Simulation summary

At the DD-RSH-CAM level, Na replacing Al in GaAlSb2 (P-4m2) (ordered phase of the alloy) shows a distance from the Na atom to its nearest neighbour, Sb (charge 0) of 2.84 Å, a displacement of the Na atom from the lattice site (charge 0) of 0.59 Å, a distance from the Na atom to its nearest neighbour, Sb (charge -1) of 2.82 Å, a displacement of the Na atom from the lattice site (charge -1) of 0.22 Å, a distance from the Na atom to its nearest neighbour, Sb (charge -2) of 2.78 Å and a displacement of the Na atom from the lattice site (charge -2) of 0.02 Å.